alpha-quartz silica (0001) [P3221], 7.3 Å thick film | MACE-MPA-0 (machine-learned potential) | surface energy per unit area: 2.20 J/m^2 [measured: SiO2 (quartz, P3121): mean surface energy 0.78 J/m² (powder)]
Ag8Ge (100) [I4/mmm], 8.6 Å thick film | DFT (PBEsol) | surface energy per unit area: 1.12 J/m^2
Ga5N2P3 (100) [Imm2], 5.4 Å thick film | HSEsol (remark: doubtful: it includes the strain energy of another functional's geometry) | surface energy per unit area: 1.00 J/m^2
La4InTe3 (100) [I4/mmm], 6.4 Å thick film | MACE-MPA-0 (machine-learned potential) | surface energy per unit area: 0.44 J/m^2
LiAlO2 [I41/amd], (110) surface, 5.5 Å film | LAK (remark: doubtful: it includes the strain energy of another functional's geometry) | surface energy per unit area: 2.06 J/m^2
Mg5In6Al (001) [Immm], 20.4 Å thick film | DFT (r2SCAN) | surface energy per unit area: 0.62 J/m^2
Ba2Zn2SiSn (11-20) [P-6m2], 6.7 Å thick film | HISS (remark: doubtful: it includes the strain energy of another functional's geometry) | surface energy per unit area: 0.79 J/m^2
AuAg8 (100) [I4/mmm], 12.9 Å thick film | hybrid DFT (HSE06) (remark: doubtful: it includes the strain energy of another functional's geometry) | surface energy per unit area: 0.92 J/m^2
In2Ga2STe5 (010) [Cm], 6.2 Å thick film | DFT (r2SCAN) (remark: doubtful: the cells may differ in a second way, such as a distortion that only some of them made, so their differences needn't come from the stated change) | surface energy per unit area: 0.33 J/m^2
Ti4Ru (11-20) [R-3m], 8.8 Å thick film | r2SCAN+SOC (remark: doubtful: it includes the strain energy of another functional's geometry) | surface energy per unit area: 2.20 J/m^2
Mn4NiAuN2 (11-20) [P-6m2], 7.0 Å thick film | DFT (r2SCAN) (remark: doubtful) | surface energy per unit area: 1.45 J/m^2
Hf3C2 (11-20) [R-3m], 4.9 Å thick film | hybrid DFT (HSE06) (remark: doubtful: it includes the strain energy of another functional's geometry) | surface energy per unit area: 3.06 J/m^2
Ti4PdS8 (110) [I-4m2], 9.9 Å thick film | MACE-MPA-0 (machine-learned potential) | surface energy per unit area: 0.27 J/m^2
RbMo3Se3 (0001) [P63/m], 8.9 Å thick film | DFT (PBEsol) | surface energy per unit area: 0.96 J/m^2
Ta2W (001) [I4/mmm], 14.6 Å thick film | DFT (PBEsol) | surface energy per unit area: 3.00 J/m^2
Ba2Y2O5 (010) [C2/m], 8.5 Å thick film | hybrid DFT (HSE06) | surface energy per unit area: 0.74 J/m^2
Pd4Cu (110) [I4/mmm], 5.8 Å thick film | MEAM (force field) | surface energy per unit area: 1.69 J/m^2
YZnNiGe2 (100) [I-4m2], 4.0 Å thick film | r2SCAN+rVV10 | surface energy per unit area: 1.50 J/m^2
Ir2Co (100) [C2/m], 9.3 Å thick film | DFT (LDA) (remark: doubtful: it includes the strain energy of another functional's geometry) | surface energy per unit area: 3.50 J/m^2
orthorhombic cadmium stannate (110), 9.7 Å thick film | DFT (r2SCAN) | surface energy per unit area: 1.29 J/m^2
LaScC (010) [Pmmn], 18.3 Å thick film | DFT (PBEsol) | surface energy per unit area: 0.93 J/m^2
Sc2IrAl (110) [P4/mmm], 11.6 Å thick film | DFT (PBEsol) | surface energy per unit area: 1.55 J/m^2
Ta4Ga2C (100) [Pbam], 7.2 Å thick film | DFT (r2SCAN) | surface energy per unit area: 2.44 J/m^2
Ta5W4Pt (110) [P4/mmm], 4.6 Å thick film | DFT (PBEsol) | surface energy per unit area: 2.89 J/m^2
Nb6Mo5Al (001) [Immm], 6.8 Å thick film | hybrid DFT (HSE06) (remark: doubtful: it includes the strain energy of another functional's geometry) | surface energy per unit area: 3.06 J/m^2
gamma′-Ni3Al [Pm-3m], (311) surface, 4.2 Å film | vdW-DF2 (remark: doubtful: it includes the strain energy of another functional's geometry) | surface energy per unit area: 1.77 J/m^2
AgInSn2 (110) [P4/mmm], 9.3 Å thick film | optB88-vdW (remark: doubtful: it includes the strain energy of another functional's geometry) | surface energy per unit area: 0.41 J/m^2
Nb4SnC2P (11-20) [P-6m2], 6.5 Å thick film | DFT (PBEsol) | surface energy per unit area: 2.52 J/m^2
NbAlC (110) [P4/nmm], 11.1 Å thick film | r2SCAN+rVV10 | surface energy per unit area: 1.48 J/m^2
KFeAgF6 (100) [C2], 5.9 Å thick film | optB88-vdW (remark: doubtful: it includes the strain energy of another functional's geometry) | surface energy per unit area: 0.48 J/m^2
CaZn3Ge2 [C2/m], (100) surface, 21.5 Å film | DFT (LDA) (remark: doubtful: it includes the strain energy of another functional's geometry) | surface energy per unit area: 0.98 J/m^2
Hf5MnRh4 [P4/mmm], (110) surface, 9.0 Å film | hybrid DFT (HSE06) (remark: doubtful: it includes the strain energy of another functional's geometry) | surface energy per unit area: 1.26 J/m^2